We ran r²SCAN on PBEsol geometries on randomly distributed substitutional Zr on Ru sites in Ru (P6₃/mmc) (3.1 for every 100 atomic sites of the perfect crystal) and found that its Fermi-level DOS per atom is 0.76 states/(eV atom).
When Sn–O bond cleavage in Sn(OH)₃-OSn(OH)₃ (a cluster model of SnO₂) by HF₂⁻ in aqueous solution (no additional explicit waters, 1 M etchant, path with the incoming group binding the metal first) is calculated with ωB97M-V/SMD//B3LYP-D4 (remark: this method missed its lab check; the metal has fewer neighbors than in many solids, so may react far more easily than its film; the metal may hold too few waters; with so few waters the barrier may be far off; ωB97M-V's barriers on metals are below measured ones; forms with a further bridge, which can be much lower, were left out), the ΔE‡_elec(gas) contribution to ΔG‡ (25 °C) is 52.1 kJ mol⁻¹, the ΔΔG‡_solv (continuum model, 25 °C) is 12.0 kJ mol⁻¹, the vibrational zero-point term in the activation Gibbs energy at T = 25 °C is -11.4 kJ mol⁻¹, the thermal enthalpy term in the activation free energy at 25 °C is -2.0 kJ mol⁻¹ and the −TΔS contribution to ΔG‡ at 25 °C is 2.0 kJ mol⁻¹.
When an O atom (bonded to 2 In and 2 Ga at 1.85 to 2.62 Å) in non-crystalline In-Ga oxide of metal composition In:Ga = 1:2 (pristine structure from quench run 3) is calculated with DFT (r2SCAN) (remark: such values missed their lab check; a learned potential made the glass), the C_Q (e²qQ/h) of ¹⁷O is 4.61 MHz and the quadrupolar asymmetry parameter ηQ is 0.52.
We ran DD-PBE0 on HSE06 geometries on Pb on Zr's site in monoclinic ZrO2 (P21/c) (charge -1, spin 1/2, about C1 symmetry, nucleus: O with 2 Zr at 2.00 to 2.10 Å and 1 Pb at 2.19 Å, 2.19 Å from the atom with the most spin) (remark: this charge is never the stable one) and found that its ¹⁷O isotropic hyperfine coupling constant is -60.8 MHz, its anisotropic ¹⁷O hyperfine coupling constant b (A∥ = a + 2b) is -14.9 MHz, its oxygen-17 quadrupole coupling constant (QCC) is -2.78 MHz and its atomic spin population (Voronoi partitioning) is 0.093 electrons.